Calculated properties

## the reaction Ru(chd)* → Ru(cyclo[CH2CHCHCHCHCH])* + H* on Ru/Si-terminated CsCl-type RuSi(110), chd: 1,3-cyclohexadiene
RPBE//rev-vdW-DF2 results
remark: this method puts whole depositions too far uphill
ΔE_rxn (species adsorbed separately): 0.20 eV